DFT (PBEsol) predicts that Al$_7$As$_6$Sb (No. 160) (remark: doubtful) has a mean electronic relative permittivity of 9.962, a mean lattice thermal conductivity at 300 K of 33.38 W/(m K), a lattice thermal conductivity across the c axis at 300 K of 38.73 W/(m K), a lattice thermal conductivity along the c axis at 300 K of 22.69 W/(m K), a mean lattice thermal conductivity at 300 K with a single isotope of each element of 33.57 W/(m K) and a long-wavelength refractive index (mean over directions) of 3.156. HSE06 hybrid DFT gives In2NAs (P3m1) (-3% biaxial strain in the (10-10) plane) a calculated band gap of 0.00 eV. r2SCAN meta-GGA predicts that BeCd$_3$S$_4$ (No. 121) (on the lattice of BeCd3Se4) has a mean distance to the nearest neighbour of 2.403 Å and a mean distance from the S site to its first shell of neighbours of 2.250 Å. DFT (PBEsol) gives SrCaCu$_2$Si$_2$ (No. 99) a volume of 19.9 Å³ per atom. Stillinger-Weber (force field) predicts that CdZnSeTe (No. 160) (-0.8% biaxial strain in the (10-10) plane) has an energy relative to the unstrained cell of 1.150 meV/atom and a mean in-plane stress, positive in tension of -0.824 GPa. rigid-ion Morse (force field) predicts that Ca2SnO4 (Pbam) (-1.5% biaxial strain in the (001) plane) (remark: without LO-TO splitting) has a highest zone-center phonon of 742 cm⁻¹. HSE06 hybrid DFT gives monoclinic AlNbO$_4$ a calculated smallest direct gap of 5.362 eV. PBEsol+SOC predicts that CaYCuGa (No. 216) has a density of states within about 0.2 eV of the Fermi level of 0.597 states/eV per atom and a mean Fermi velocity of 4.643 10⁵ m/s. PET-OMAD-S (machine-learned potential) predicts that CsRbMg$_2$Sb$_2$ (No. 99) has a bulk modulus of 20 GPa. SevenNet-0 (machine-learned potential) gives Rb2CdO2 (Ibam) (remark: without LO-TO splitting) a highest zone-center phonon of 381 cm⁻¹. vdW-DF2 gives TiSi$_2$O$_6$ (No. 162) a formation energy of -2.92 eV per atom. DFT-LDA gives Sc$_3$AlSi$_2$ (No. 71) a volume of 17.8 Å³ per atom. r2SCAN meta-GGA predicts that Mg2Sn4Bi3As (Cm) has a density of states within about 0.4 eV of the Fermi level of 0.309 states/eV per atom. r2SCAN meta-GGA predicts that VRh3 (Pm-3m) (-2.4% uniaxial strain along [001]) (remark: without LO-TO splitting) has a highest zone-center phonon of 243 cm⁻¹. HSE06 hybrid DFT gives MnFeZn$_2$ (No. 225) a density of states within about 0.2 eV of the Fermi level of 0.328 states/eV per atom, a spin polarisation near the Fermi level of -29.49 % and a largest spin moment on one atom of 4.087 μB. DFT (PBEsol) predicts that ScPd$_2$Zn (No. 123) has a formation energy of -0.72 eV per atom. r2SCAN meta-GGA gives Mg$_2$Pt$_6$B (No. 225) a formation energy of -0.70 eV per atom. r2SCAN meta-GGA predicts that NiZnGa (No. 38) has a formation energy of -0.28 eV per atom. HSE06 hybrid DFT gives thortveitite-type Sc$_2$Ge$_2$O$_7$ (No. 12) (+1.5% biaxial strain in the (100) plane, other dimensions held) a mean distance to the nearest neighbour of 1.815 Å, a shortest distance from Ge to its first shell of neighbours of 1.728 Å and a longest distance from Ge to its first shell of neighbours of 1.774 Å. r2SCAN meta-GGA gives Pd$_3$PtGeSi$_3$ (No. 99) a formation energy of -0.20 eV per atom. DFT (PBEsol) predicts that Rh2Cu3 (R-3m) has a lowest optical phonon at the zone centre (negative if imaginary) of 90.16 cm⁻¹. DFT (PBEsol) gives Ca$_4$NPSe (No. 63) a hole mass (harmonic mean over directions) of 0.323 m_e, a shear modulus (Hill average) of 41.71 GPa, a Young's modulus (Hill average) of 101.6 GPa, a highest zone-centre vibration of the computed cell of 527.5 cm⁻¹, a Poisson's ratio (Hill average) of 0.217 and a longitudinal speed of sound in a polycrystal of 6.162 km/s. vdW-DF-C09 gives MnFe$_2$ZnN (No. 123) (-1% biaxial strain in the (110) plane) a calculated band gap of 0.00 eV. DFT (PBEsol) predicts that Ta3Al5 (Pmmm) has a bulk modulus of 150 GPa.